Simulation summary

Task: estimate the MACE-MPA-0 (machine-learned potential) result for tetragonal Cu$_2$AgAsSe$_4$ (P-42m, #111).
Answer: V/N 26.3 Å3/atom

Q: What does PBEsol give for trigonal BeHg$_2$SeTe$_2$ (P3m1, #156) (remark: doubtful: the cell is unstable against strain in DFT)?
A: The Voigt–Reuss–Hill shear modulus is 9.51 GPa, the VRH Young's modulus is 26.71 GPa, the elastic constant C$_{11}$ is 50.63 GPa, the elastic constant C$_{12}$ is 41.93 GPa, the elastic constant C$_{13}$ is 36.70 GPa and the elastic constant C$_{33}$ is 96.47 GPa.